PBEsol0 gives FeKO4RbTl in I-4 (remark: not the ground state; doubtful: it includes the strain energy of another functional's geometry) an energy of mixing from K2TlFeO4 and Rb2TlFeO4 in the I-4 structure of 8.913 meV/atom.